## clean W(110) surface, reaction [C3H9O3Si]* + HfCp(NMe2)3 → NMe2* + [C3H9O3Si]Hf(C5H5)(NMe2)2* (HfCp(NMe2)3 = (cyclopentadienyl)tris(dimethylamido)hafnium) at a full inhibitor layer of trimethoxy(phenyl)silane (bound by SiPh(OMe)3 → SiC9H13O3* + ½ H2; 1.3 per nm²), 1.48 nm² cell, gas at 10 Pa
transition-state theory on r2SCAN+rVV10 results
remark: not checked against measurements; with estimated vibrations
log10 of the prefactor of the reaction from the adsorbed state in s⁻¹ (250 °C): 8.2
log10 of the rate constant of the reaction from the adsorbed state in s⁻¹ (250 °C): -13.6

## non-crystalline In–Ga–Zn oxide with [In]:[Ga]:[Zn] = 1:3:6, O atom (bonded to 1 Ga and 2 Zn; 3.10 Å from the defect) at interstitial H (charge -1; as H on metal; nearest metals Ga at 1.6 Å, Zn at 1.9 Å, Zn at 2.6 Å, Ga at 2.7 Å and Ga at 3.1 Å)
r2SCAN results
remark: not checked against measurements; a learned potential made the glass; usually not the lowest form at this charge; without the cell's charged background, about 0.2 eV higher per unit of positive charge; with the core hole its sign may differ
initial-state O 1s binding-energy shift (relative to its element's mean in the defect-free film): -0.47 eV
initial-state O 1s binding-energy shift (relative to the same atom without the defect): -0.04 eV

## the gas-phase dissociative electron attachment e⁻ + RuEt(CO)2 → RuEt(CO)⁻ + CO
PBE0-D3(BJ)//ωB97X-D3(BJ) results
remark: not checked against measurements; a ground state's spin is unsure
thermochemical threshold energy at 0 K: 1.25 eV

## I in place of one Ti atom in the top plane of the Si/Ti-terminated C54-TiSi2(131) surface, axes a < b < c, I relaxes off the site
rev-vdW-DF2 results
remark: this method missed its lab check on pure metals; metastable, as the impurity lies lower away from the site; reference state: metastable, as a structure with a displaced host atom lies lower
segregation energy (from the like site 4.6 Å deep, negative if this site is favored): -6.00 eV

## aqueous equilibrium [ZrCl(OH)(H2O)6]²⁺ + Cl⁻ + H⁺ ⇌ [ZrCl2(H2O)6]²⁺ + H2O
PBE0-D3(BJ)/SMD//B3LYP-D4 with 12 explicit outer waters results
remark: not checked against measurements, and ωB97M-V/SMD's mean absolute error on binding constants is 1.8 log units
log10 of the equilibrium constant at 25 °C: -3.7

## the gas-phase dissociation As(OEt) → As + OEt
ωB97M-V//ωB97X-D3(BJ) results
remark: not checked against measurements; a structure keeps a stray imaginary mode
bond dissociation energy at 0 K: 2.68 eV

## gaseous CF2CF2CFO
ωB97M-V//ωB97X-D3(BJ) results
remark: not checked against measurements
adiabatic electron affinity: 2.27 eV

## MgO with the sodium chloride structure, (111) film at +2% biaxial strain, space group R-3m, pseudocubic axes a ≤ b ≤ c
r2SCAN+rVV10 results
remark: not checked against measurements
lattice constant a: 4.233 Å
lattice constant b: 4.233 Å
lattice constant c: 4.233 Å
volume per formula unit: 18.96 Å³
largest deviation of a cell angle from 90°: 1.0 degrees

## gas-phase reaction Hf(NMe2)3(dmae) → Hf(NMe2)3 + dmae, dmae: 2-dimethylaminoethoxo
ωB97M-V//PBE0-D3(BJ) results
remark: not checked against measurements
bond dissociation enthalpy at 298 K: 546.4 kJ/mol
Gibbs energy of reaction at 298 K and 1 bar: 480 kJ/mol
Gibbs energy of reaction at 500 K and 1 bar: 434 kJ/mol
Gibbs energy of reaction at 700 K and 1 bar: 388 kJ/mol

## amorphous In-Ga mixed oxide with a molar In-to-Ga ratio of 2:1, O atom (bonded to 3 In and 1 Ga at 1.87 to 2.33 Å), defect-free, quenched sample 1
r2SCAN with semicore states results
remark: such values missed their lab check; a learned potential made the glass
quadrupole coupling C_Q of ¹⁷O: 2.79 MHz

## aqueous [In(C4H5NO4)(H2O)3]⁺ ion, octahedral, singlet, ligand bound by 1 amine N and 2 carboxyl O; ligand, in any protonation state: L-aspartate
ωB97M-V/SMD//B3LYP-D4 with no outer waters results
lowest Wiberg bond order from In to the ligand's carboxyl O: 0.36
highest Wiberg bond order from In to the ligand's carboxyl O: 0.39
Wiberg bond order from In to the ligand's amine N: 0.36
lowest Wiberg bond order from In to water: 0.30
highest Wiberg bond order from In to water: 0.31

## Ru on Ta's site in amorphous Ni50Ta50, mean over sites
RPBE on r2SCAN geometries results
remark: not checked against measurements; a learned potential made the glass; only 2 sites gave a value; sites were chosen for an easy hop of the host's atom
binding energy to a neighbouring Ta vacancy (positive if they attract): -0.46 eV
barrier to hop into a neighbouring Ta vacancy: 0.68 eV

## amorphous Ta2O5 surface bearing 4.7 OH groups per nm², reaction C3H9Si* + H2O → C3H10OSi + H* at a full inhibitor layer of (dimethylamino)trimethylsilane (bound by SiMe3(NMe2) + H* → SiC3H9* + C2H7N; 3.9 per nm²), 1.27 nm² cell
r2SCAN+rVV10 results
remark: one patch of a glass that a learned potential made; the slab has a lower form
Bader charge of the reacting Si atom at the transition state: 3.02 e
Bader charge of the reacting H atom at the transition state: 0.66 e

## I loss from SiIN(C(CH3)(NCH3))(CH3)* to give SiN(C(CH3)(NCH3))(CH3)* + I* on the Ni/Si-terminated (111) facet of NiSi
harmonic transition-state theory on optB88-vdW//rev-vdW-DF2 results
remark: the same calculation in rev-vdW-DF2 missed its lab check on barriers; the surface itself rearranges
log10 of the forward rate constant in s⁻¹ (200 °C): 10.0
log10 of the forward rate constant in s⁻¹ (300 °C): 10.4
log10 of the forward rate constant in s⁻¹ (400 °C): 10.7
log10 of the backward rate constant in s⁻¹ (300 °C, per site at unit coverages): 3.0

## Hf0.5Zr0.5O2, tetragonal, S.G. P42/nmc, 6.25% of cation sites occupied by Si, clamped to the polar phase's (111) plane at -2% biaxial strain, in its own lowest orientation, one quasi-random Hf15Zr15Si2O64 cell
LDA results
remark: not checked against measurements; the tetragonal cell is distorted, and is tetragonal only on average
calculated band gap (counting any defect levels): 4.2 eV

## alpha-Al2O3, hafnium–hydrogen complex (Hf_Al–H_i), charge 0, C3 symmetry, local vibrational mode: the highest of 2, mainly a stretch of Hf-H
r2SCAN results
isotope shift of the harmonic wavenumber (D in place of the defect's H): -677.8 cm-1
harmonic H/D wavenumber ratio (D in place of the defect's H): 1.406